crystal, space group, functional, wavelength (dip in reflectance) [nm], reflectance (dip in reflectance) [%]
Sr6Pd2Zn, "P-31m, No. 162", r²SCAN, 400, 30
ordered Ta0.5Nb0.5S2, "P-6m2, No. 187", r2SCAN+rVV10, 610, 27
Li8PbSn2, "R-3m, No. 166", r²SCAN, 490, 33
ScCo2P2, "P4/nmm, No. 129", r²SCAN, 630, 45
MgTiPdZn, "F-43m, No. 216", r²SCAN, 420, 35
HfRuIr2, "P4/mmm, No. 123", r²SCAN, 440, 43
Ca2MgSi2, "P4/mbm, No. 127", r²SCAN, 580, 33
YCuGa3, "I4mm, No. 107", r²SCAN, 700, 53